Mg4IrPtAl2 in P-6m2, at 6 GPa by mBEEF -> calculated bandgap energy 0.00 eV
CaRhO6Br in P312 by M11-L -> calculated direct gap Eg,dir 2.008 eV